DFT results

Within DFT-PBEsol, NiAs-type chromium antimonide in No. 194 (+1.2% biaxial strain in the (10-10) plane) is found to have a density of states within about 0.2 eV of the Fermi level of 0.577 states/eV per atom, a mean Fermi velocity of 4.603 10⁵ m/s, a spin polarisation near the Fermi level of 23.29 %, a largest spin moment on one atom of 2.685 μB, an energy relative to the unstrained cell of 2.338 meV/atom and a mean in-plane stress, positive in tension of 1.594 GPa. Measurements on unstrained CrSb (hexagonal, P63/mmc) find an ordered moment of 2.7 μB (for Cr, neutron diffraction).